DFT results

| Formula | Symmetry | Case | Functional | Result |
|---|---|---|---|---|
| Pb3SeTe2(10-10) | P-3m1 | film 3.9 angstroms in thickness | PET-OMat-S (machine-learned potential) | E_surf 0.39 J/m2 |
| MoPtNi(1 0 0) | Imm2 | film 6.7 angstroms in thickness | RPBE | average DOS within approximately ±0.2 eV of the Fermi level 1.093 states/eV per atom |
| BaCa2F6 | P-3m1 | - | DFT (PBEsol) | calculated band gap E_g 6.69 eV |
| Co | - | (111) surface slab, ca. 8 Å thick, outermost cobalt exchanged for iron | RPBE | vacuum work function 4.95 eV |
| ordered Sn0.5Si0.5O2 | C2 | - | PBE+D3 | formation energy per atom -1.91 eV per atom |
| HfNbC2 | R-3m | (11-20) surface, 9.7 Å film | DFT (PBE) | average DOS within approximately ±0.2 eV of the Fermi level 0.377 states/eV per atom |
| Hf2ZrC3 | Immm | - | DFT (PBEsol) | average volume per atom 12.4 Å³ per atom |
| L1₁-ordered PtCu | - | - | DFT (PBE) | average DOS within approximately ±0.4 eV of the Fermi level 0.529 states/eV per atom |